Compound; Space group; Case; Method; Remark; Result
a-SiO₂ slab with 4.1 surface OH per nm²; -; reaction O-H* + BCl3 → O-BCl2* + HCl, 1.45 nm² supercell, gas pressure 10 Pa; transition-state theory on rev-vdW-DF2//r2SCAN+rVV10; "this method missed its lab check on sticking probabilities; one patch of a glass that a learned potential made; the slab has a lower form"; "log10 of net reaction events per site per second at 150 °C, disregarding competing reactions 4.2; log10 of net reaction events per site per second at 250 °C, disregarding competing reactions 3.7; log10 of net reaction events per site per second at 350 °C, disregarding competing reactions 3.2; log10 of net reaction events per site per second at 450 °C, disregarding competing reactions 2.7"
H₂S on the bare InAs(110) surface; -; not dissociated, surface concentration 0.64E14 cm-2; r2SCAN+rVV10; this method missed its lab check; electronic adsorption energy ΔE_ads, exothermic negative -0.79 eV
amorphous In-Ga-Zn oxide (In:Ga:Zn = 1:2:1); -; "O atom (bonded to 1 In, 1 Ga and 1 Zn; 3.33 Å from the defect) at an O vacancy (charge 0; the missing O was bonded to 1 In, 2 Ga and 1 Zn; nearest metals Ga at 1.6 Å, In at 1.7 Å, Ga at 2.1 Å, Zn at 2.5 Å and Zn at 3.6 Å)"; LAK on r2SCAN geometries; "such values missed their lab check; a learned potential made the glass"; NQCC C_Q for ¹⁷O 4.29 MHz
In-doped 3C-SiC (F-43m) with 6.25% of the Si sites substituted (3.0×10²¹ cm⁻³); -; neutral dopants on a regular lattice, r2SCAN cell of the dopant-free crystal, SOC off; TASK on r2SCAN geometries; not checked against measurements; "VBM shift upon doping, with host-core alignment 0.262 eV; valence-band-edge spectral weight after doping 69 %; proportion of the VBM wavefunction residing on In 9.5 %; energy shift of the bottom of the conduction band on doping, with the cores of the host atoms lined up 0.226 eV; band-unfolding weight of the CBM state 93 %; indium character of the conduction band edge 6.5 %"
reaction CH3C* → CH3* + C* on Si-terminated hexagonal MoSi2(10-11); -; -; rev-vdW-DF2; this method missed its lab check; activation barrier relative to the adsorbed reactant 1.96 eV
hydroxyl-terminated hexagonal La₂O₃(0001) with a surface OH density of 10.0 nm⁻²; -; "Cl atom (in Cl3Hf; bonded to Hf) of the adsorbed product of the step O-H* + HfCl4 → O-HfCl3* + HCl, surface coverage 0.83 nm⁻²"; r2SCAN+rVV10; "one of several forms of this termination; the surface is metastable, as it has a lower form; the product may have lower forms"; "r(Cl-Hf) 2.46 Å; height relative to the topmost heavy atom of the surface before adsorption 2.7 Å"
chlorine-passivated silicon (001) surface with 2×1 periodicity; -; reaction SiCl2(g) + Cl* → SiCl3* (insertion in a surface bond) at a surface Ge atom next to Si, in-plane supercell area 2.36 nm²; ωB97M-V//r2SCAN+rVV10; not checked against measurements; "activation energy from the adsorbed state 0.39 eV; TS energy vs. separated reactants 0.05 eV; activation energy of the reverse reaction 1.96 eV; overall activation energy, largest rise from any state to a later one 0.39 eV"
Ge(100)-(2×1), with one H on each dimer atom; -; reaction Ge2H6 → GeH2(GeH3)* + H*, 1.28 nm² cell; rev-vdW-DF2//r2SCAN+rVV10; r2SCAN+rVV10 missed its lab check on barriers; "activation barrier from the adsorbed state 1.66 eV; apparent activation energy relative to the separated reactants 1.32 eV"
amorphous InGaZnO₄; -; "Ga atom (bonded to 4 O; 2.98 Å from the defect) at an O vacancy holding two H (charge +2; as one H on metal and a hydroxyl; the missing O was bonded to 2 Ga and 1 Zn; nearest metals Ga at 1.8 Å, Ga at 1.9 Å, Zn at 2.5 Å, Zn at 3.9 Å and Ga at 3.9 Å)"; LAK on r2SCAN geometries; "such values missed their lab check; a learned potential made the glass"; quadrupole interaction constant C_Q of the ⁷¹Ga nucleus -19.3 MHz
reaction Cu(dmap)2(g) → Cu(s) + 2 CH3N(CH3)CH2C(CH3)O(g) + H2(g); -; dmap: 1-dimethylamino-2-propoxide; ωB97M-V with measured sublimation enthalpies; this method missed its lab check; reaction enthalpy at 298 K 0.30 eV
C₂H₆ adsorbed at the fluorinated (-111) face of monoclinic ZrO₂, 18.0 F per square nanometre; -; not dissociated, surface concentration 0.75E14 cm-2; ωB97M-V//r2SCAN+rVV10; "not checked against measurements; the surface is metastable, as it has a lower form"; electronic adsorption energy ΔE_ads, exothermic negative -0.29 eV
adsorbed layer of SiF on Si-terminated C54-TiSi₂(111); -; slab cell with a surface area of 1.36 nm²; optB88-vdW//rev-vdW-DF2; not checked against measurements; "adlayer energy of formation normalized per adsorbate, 0.7 adsorbates per nm², reference gases HF, SiH₄ and H₂ -1.09 eV; adlayer energy of formation normalized per adsorbate, 8.8 adsorbates per nm², reference gases HF, SiH₄ and H₂ -1.43 eV"
third intermediate in the aqueous cleavage of the Si-O bond of SiF3-OSi(OH)3 (a cluster model of SiO2) by water (helped by HF); -; "3 further explicit waters, etchant at 1 mol/L, associative path; at this point: adduct"; ωB97M-V/SMD//B3LYP-D4; -; "Wiberg bond order between the central Si and the leaving O 0.42; net atomic charge of the silicon centre from intrinsic atomic orbitals 2.04 e; IAO charge on the leaving O -0.88 e"
atomic B adsorbed on Si-terminated MnP-type RhSi(011) (axes b < a < c); -; -; RPBE//rev-vdW-DF2; the same calculation in rev-vdW-DF2 missed its lab check; formation energy w.r.t. BH₃(g) + H₂(g) 0.29 eV
PtAl; P2₁3; free-standing (111) slab, 0.56 nm thick,, [10-1] transport at 300 K, 8 atomic planes, top and bottom surfaces differ, upper one terminated by Pt and cut 0.87 Å above the nearest underlying Al plane; RPBE on rescaled r2SCAN geometries; not checked against measurements; "width-normalized ballistic conductance at ΔEF = -0.2 eV 3.43 G₀/nm; width-normalized ballistic conductance at ΔEF = -0.1 eV 3.74 G₀/nm; width-normalized ballistic conductance at ΔEF = +0.1 eV 2.43 G₀/nm; width-normalized ballistic conductance at ΔEF = +0.2 eV 2.58 G₀/nm"
the reaction CH3CH2CH* → CH3CH2C* + H* on Al/Sc-terminated Al3Sc(111); -; -; optB88-vdW//rev-vdW-DF2; not checked against measurements; reaction energy with each species adsorbed separately 0.49 eV
native oxide of molybdenum, modeled as amorphous MoO₃ with 4.1 OH per nm²; -; "reaction O-H* + HfCl4 → O-HfCl3* + HCl at a full inhibitor layer of (dimethylamino)trimethylsilane (bound by SiMe3(NMe2) + H* → SiC3H9* + C2H7N; 2.7 per nm²), less one molecule per cell,, in-plane cell area 1.46 nm²"; r2SCAN+rVV10; "a surface atom is drawn up, over an unknown barrier; an unconfirmed saddle; one patch of a glass that a learned potential made"; "Bader charge of the reacting H atom at the transition state 0.40 e; Bader charge of the reacting Hf atom at the transition state 2.53 e; Bader charge of the reacting Cl atom at the transition state -0.37 e"
In replacing one Ni atom at a depth of 0.7 Å in Ni-terminated δ-Ni₂Si(100); -; indexed with b < a < c, In off-site after relaxation; BEEF-vdW on rescaled rev-vdW-DF2 geometries; "the same calculation in rev-vdW-DF2 missed its lab check on pure metals; the clean slab may be magnetic"; E_f(In_Ni) vs. InH₃(g) − 3/2 H₂(g) and FM solid Ni -1.98 eV
baddeleyite-type HfO₂; -; tantalum interstitial, charge -2, spin 1/2, about C1 symmetry, nucleus: Hf with 7 O at 2.03 to 2.24 Å, 5.23 Å from the atom with the most spin; DD-PBE0 on HSE06 geometries; "hardly checked against measurements for such a metal; this charge is never the stable one; the orbital term is left out, and may be large; the isotropic part lacks core polarization"; "¹⁷⁷Hf Fermi contact hyperfine interaction 23.8 MHz; ¹⁷⁷Hf dipolar HFC A_dip (A∥ = A_iso + 2A_dip) 1.44 MHz"
MoOBr₄(a) → MoOBr₃(a) + Br(a) on the Si-terminated (110) face of Mo₃Si; -; -; harmonic transition-state theory on RPBE//rev-vdW-DF2; -; "200 °C forward rate constant, log10(k/s⁻¹) 11.8; 300 °C forward rate constant, log10(k/s⁻¹) 11.9; 400 °C forward rate constant, log10(k/s⁻¹) 12.0; lg(k_rev/s⁻¹) at 300 °C, site-normalised, unit coverages 8.0; common logarithm of the reaction probability per molecule striking the surface from the gas at 300 °C 0.0"
gas-phase reaction CoCp(CO)(N2) → CoCp(N2) + CO; -; -; a collision-limit estimate on ωB97M-V//PBE0-D3(BJ); "not checked against measurements; unsure, as CCSD(T) disagrees; a ground state's spin is unsure"; "upper-limit estimate of log10(k∞ / s⁻¹) at T = 200 °C 8.3; upper-limit estimate of log10(k∞ / s⁻¹) at T = 300 °C 10.1; upper-limit estimate of log10(k∞ / s⁻¹) at T = 400 °C 11.4"
GaN; -; gallium-site palladium, at the chemical-potential limit giving the lowest formation energy, Δμ(Pd) = -1.05 eV, Δμ(Ga) = -0.27 eV (elemental references); r2SCAN with HSE06 band edges; "the defect may not keep this charge in a larger cell; an unsure finite-size correction; not checked against measurements"; "formation energy (charge +3, Fermi level at VBM) 4.96 eV; formation energy (charge -3, Fermi level at VBM) 15.19 eV"
missing O atom with 2 H atoms added, near the boundary of amorphous Al₂O₃ on amorphous InGa₃Zn₂O₈; -; 5.2 angstroms inside the Al₂O₃ (amorphous) from interface 1; HISS; "one site in one model; a lower structure may be missing; the passivant doesn't stay bonded at the defect; not checked against measurements"; "binding energy of 2 H relative to free atoms (positive = bound), with the Fermi level at the valence band maximum of amorphous InGa₃Zn₂O₈ 11.76 eV; Eb relative to 2 free H atoms (positive if bound), EF at midgap of a-InGa₃Zn₂O₈ 7.95 eV"
rutile TiO₂; -; potassium interstitial, Δμi = 0 for all elements, relative to the elemental phases; HSE06; "a lower state may be missing; not checked against measurements"; "defect formation energy with EF halfway between the VBM and CBM 2.10 eV; q minimizing the formation energy E_f(q) at EF = Eg/2 above the VBM 1 e; formation energy (charge +1, Fermi level at VBM) 0.40 eV; formation energy (charge 0, Fermi level at VBM) 3.54 eV"